Computed values

At the r2SCAN + T-matrix and Boltzmann transport level, substitutional Co on the Si site (Co_{Si}) in 3C-SiC [F-43m] (electrically neutral, paramagnetic with 1 unpaired e⁻) (remark: this method missed its lab check; leaves out scattering by the defect's spin or reorientation; rough, as its spin state depends on the k-points; rough, as a distortion around the defect is nearly unstable) shows a number density of defects degrading the 300 K lattice thermal conductivity by 10% of 2.3e+17 cm⁻³ and a number density of defects degrading the 300 K lattice thermal conductivity by 50% of 1e+19 cm⁻³.

At the PBEsol (partly with r2SCAN force constants) + T-matrix and Boltzmann transport level, a substitutional Sr impurity (Sr_{C}) in cubic diamond (C) (+1 charge state with 3 unpaired e⁻, excluding scattering by free carriers) (remark: the same calculation in r2SCAN missed its lab check on dopants that give free carriers; leaves out scattering by the defect's spin or reorientation; from a small supercell, whose images affect the defect strongly) shows a number density of defects degrading the 300 K lattice thermal conductivity by 10% of 1.1e+18 cm⁻³ and a number density of defects degrading the 300 K lattice thermal conductivity by 50% of 1.5e+19 cm⁻³.